Compound & Case & Theory & Remark & Adsorption energy (negative if bound) [eV] \\
\hline
WF6 adsorbed on α-cristobalite SiO2(101) with 2.4 OSiMe3 and 2.4 OH per nm² & coverage 0.61 per nm², intact & rev-vdW-DF2//r2SCAN+rVV10 & not checked against measurements; one of several forms of this termination & -0.20 \\
HfCp2Cl2 adsorbed on Si(100)-(2×1), with one H on each dimer atom & not dissociated, surface concentration 0.85E14 cm-2 & RPBE-D3//r2SCAN+rVV10 & not checked against measurements & -0.54 \\